According to DFT-r2SCAN, cubic Cu$_6$PdPt in Fm$\bar{3}$m, no. 225 has a bulk modulus of 180 GPa.
According to SevenNet-0 (machine-learned potential), HfTiSi4 in P2/c has a Voigt–Reuss–Hill shear modulus of 53.02 GPa, an E$_{VRH}$ of 140.9 GPa, a Poisson's ratio (Voigt–Reuss–Hill average) of 0.329, a longitudinal sound velocity v$_l$ (polycrystalline) of 5.787 km s⁻¹, a polycrystalline transverse sound velocity of 2.924 km s⁻¹ and a Debye temperature from elastic constants of 394.7 K.